Computed values

1. C4H8Cl2NpO3 in C2/c, (001) surface, ending in HCl over H: r²SCAN+rVV10 surface energy 0.22 J/m²